compound  space group  case  theory  remark  result
β-ZnP2  -  Zn-site vacancy, site 4e at 0.08 0.25 0.39  r2SCAN with HSE06 band edges  further charges may be stable  number of unpaired electrons in the 0 charge state 0.00; number of unpaired electrons in the -1 charge state 1; number of unpaired electrons in the -2 charge state 0.00
monoclinic ZrO2  P2_1/c, monoclinic  pair made of a substitutional N impurity at the O site and a substitutional Sc impurity at the Zr site  DFT-HSE06  -  pair binding energy ((N(O)-Sc(Zr))^{1+} from N(O)^{2+} + Sc(Zr)^{1-}, energy released on pairing) 0.69 eV; pair binding energy ((N(O)-Sc(Zr))^{2-} from N(O)^{1-} + Sc(Zr)^{1-}, energy released on pairing) -0.31 eV
Cs3Cr2Cl9  P63/mmc  (10-11) surface, ending in Cl over Cs  r2SCAN+U+rVV10  -  height of occupied surface states above the valence-band maximum (VBM) 0.41 eV; empty surface state depth below EC 0.25 eV; average surface stress (fxx + fyy)/2 (positive in tension) 0.0 N/m
VCr3Al2C2  P3m1  (10-10) surface, ending in Al (out of Cr2Al) over VCr (out of VCrAl) and 2 C  DFT-r2SCAN  -  work function φ 4.47 eV
CaTa2O(P4O13)(P2O7)  C2/m  -  r2SCAN with HSE06 band edges  -  p-type pinning level above the valence band edge 1.93 eV
wurtzite BeO  -  migration of the F interstitial, charge state -1  DFT-HSE06  this method missed its lab check  Em in the (0 0 1) plane 0.47 eV
beta-Ga2O3  -  pair made of a substitutional Li impurity at the Ga site and a substitutional N impurity at the O site  DFT-HSE06  -  net spin moment at charge +3 0 μB; net spin moment at charge +2 1 μB; net spin moment at charge +1 2 μB; net spin moment at charge 0 1 μB; net spin moment at charge -2 1 μB; net spin moment at charge -3 0 μB
Zr2V2C3  C2/m, monoclinic  (1 0 0) face, outermost layer a half-occupied layer of C, subsurface Zr  DFT-r2SCAN  -  average surface stress (fxx + fyy)/2 (positive in tension) -0.5 N/m
K2(OH)Br  P2_1/m, monoclinic  K-site vacancy, site 2e at 0.2 0.25 0.38, in the growth that favours it most  r2SCAN with HSE06 band edges  further charges may be stable  defect formation energy E^f for a mid-gap Fermi level 0.97 eV
Cu2MgSiSe3S  Cm, monoclinic  substitutional Co impurity at the Mg site  r2SCAN with HSE06 band edges  -  zero-phonon energy for hole capture at a centre of charge -1 1.52 eV; lattice relaxation energy for hole capture by the -1 charge state 0.18 eV; ⟨ħω⟩ (h⁺ capture, initial q = -1) 31 meV; Huang–Rhys factor S (lower bound, hole capture, q = -1) 5.8; classical activation energy for non-radiative capture of a hole by the defect with charge -1 2.50 eV; PL band maximum ħω_max for radiative capture of a VBM hole in charge state -1 1.34 eV
Sn2O(CN2)  Pccn, orthorhombic  (1 0 0) face, outermost layer a half-occupied layer of N, subsurface a half-occupied layer of C, Sn, a half-occupied layer of N and O, from the bulk band edges  DFT-r2SCAN  -  valence band maximum below the vacuum level 5.16 eV
bixbyite In2O3  Ia-3  C on O's site next to W on In's site  PBE0  C_O–W_In(+5) has rearranged away from the named sites; the host may rearrange around C_O–W_In(+5); C_O–W_In(+5) may not be converged; a level of C_O–W_In may be missing  (5+/3+) CTL above the VBM 1.64 eV